formula & symmetry & case & functional & remark & result & experiment \\
\hline
PbGeAs₂O₈ & C2/m & - & DFT-r2SCAN & doubtful & hole effective mass m_h* harmonically averaged over directions 1.791 m₀ & - \\
sodium gold gallium fluoride Na₂AuGaF₆ & C2/m & biaxially strained by -1% in the (100) plane & DFT-PBEsol & - & m_e* 0.83 m₀ & - \\
Pt₂Cu₂Zn intermetallic & R-3m & - & optB88-vdW & doubtful: it includes the strain energy of another functional's geometry & formation energy per atom -0.1 eV per atom & - \\
GeSe₃ & P2₁/m & - & DFT-PBEsol & - & calculated energy band gap 0.0 eV & GeSe3 (amorphous): optical gap = 2.09 eV (film, PECVD, as-deposited, contains hydrogen, Tauc plot) \\